formula  symmetry  functional  hole eff. mass (directional harmonic avg.) [m_e]  isotropic shear modulus μ (Hill approximation) [GPa]  E_Hill [GPa]  single-crystal elastic constant C11 [GPa]  single-crystal elastic constant C12 [GPa]  single-crystal elastic constant C44 [GPa]
Ag3NbS4  P-43m  PBEsol  0.708  14.62  37.70  66.31  11.49  9.34